Simulation summary

When HexSH adsorbed on amorphous SiO2 with 4.1 F per nm² (coverage 0.69 × 10¹⁴ cm⁻², molecular state) is calculated with RPBE-D3//r2SCAN+rVV10 (remark: not checked against measurements; one small patch, and a learned potential made the glass; the surface is metastable, as it has a lower form), the E_slab+ads − E_slab − E_ads,free is -0.60 eV.